{"compound": "MoO(C2H5)F3···Zn(C2H5)F product complex formed by gas-phase ligand exchange between MoOF4 and Zn(C2H5)2", "system": "2S+1 = 1", "method": "PBE0-D3(BJ)//ωB97X-D3(BJ)", "remark": "not checked against measurements", "enthalpy at 298 K relative to the separated reactants [kJ/mol]": -94.0}
{"compound": "the reactant complex of the gas-phase reaction MoO2Br2 + Si(NH2)4 → MoO2(NH2)Br + SiBr(NH2)3", "system": "singlet; second reactant: a molecular model of an amino group; surface modeled: silicon nitride", "method": "PW6B95-D3(BJ)//ωB97X-D3(BJ)", "remark": "not checked against measurements", "enthalpy at 298 K relative to the separated reactants [kJ/mol]": -106.7}
{"compound": "reactant-side complex (gas-phase protolysis, RhCl3 + CH3CH2OH → Rh(CH3CH2O)Cl2 + HCl)", "system": "2S+1 = 1", "method": "PW6B95-D3(BJ)//ωB97X-D3(BJ)", "remark": "not checked against measurements; a ground state's spin is unsure", "enthalpy at 298 K relative to the separated reactants [kJ/mol]": -105.0}
{"compound": "reactant-side complex (gas-phase protolysis, Ti(OH)2Br2 + H2O → Ti(OH)3Br + HBr)", "system": "2S+1 = 1", "method": "r²SCAN-D4//ωB97X-D3(BJ)", "remark": "not checked against measurements", "enthalpy at 298 K relative to the separated reactants [kJ/mol]": -41.6}
{"compound": "reactant-side complex (gas-phase protolysis, WBr5 + CH3OH → W(CH3O)Br4 + HBr)", "system": "doublet state", "method": "PBE0-D3(BJ)//ωB97X-D3(BJ)", "remark": "not checked against measurements; strong spin-orbit coupling is left out", "enthalpy at 298 K relative to the separated reactants [kJ/mol]": -68.3}
{"compound": "reactant-side complex (gas-phase protolysis, Al(CH3)Cl2 + HCl → AlCl3 + CH4)", "system": "2S+1 = 1", "method": "r²SCAN-D4//ωB97X-D3(BJ)", "remark": "not checked against measurements", "enthalpy at 298 K relative to the separated reactants [kJ/mol]": -30.9}
{"compound": "ReCl4I···SiH2ClI product complex formed by gas-phase ligand exchange between ReCl5 and SiH2I2", "system": "in the S = 1 spin state", "method": "r²SCAN-D4//ωB97X-D3(BJ)", "remark": "not checked against measurements; strong spin-orbit coupling is left out", "enthalpy at 298 K relative to the separated reactants [kJ/mol]": -36.1}
{"compound": "reactant-side complex (gas-phase protolysis, ScBr3 + PH3 → Sc(PH2)Br2 + HBr)", "system": "2S+1 = 1", "method": "PW6B95-D3(BJ)//ωB97X-D3(BJ)", "remark": "not checked against measurements", "enthalpy at 298 K relative to the separated reactants [kJ/mol]": -91.0}